First-principles data

LiOH·H2O (P2) was studied in r2SCAN+D4, where its volumetric mass density equals 1.74 g/cc and its energy relative to competing phases equals 109 meV/atom. Experimentally, LiOH(H2O) (C2/m) has a density of 1.51 g/cm³ (293 K).
Within r2SCAN+U, NaFe2F6 (P312) is found to have a volumetric mass density of 3.52 g/cc and an energy relative to competing phases of 23 meV/atom.